DFT results

LaCu2Si2 (I4/mmm, No. 139) by GGA-PBEsol (remark: not checked against measurements) → S_F, summed over both spins 20.2 Å⁻², average Fermi velocity 7.56 ×10⁵ m/s, g(E_F), electronic density of states per atom at the Fermi level 0.292 states/(eV atom)
YCoSi2 (Cmcm, No. 63) by r²SCAN (remark: not checked against measurements) → S_F, summed over both spins 24.0 Å⁻², average Fermi velocity 5.76 ×10⁵ m/s, g(E_F), electronic density of states per atom at the Fermi level 0.430 states/(eV atom)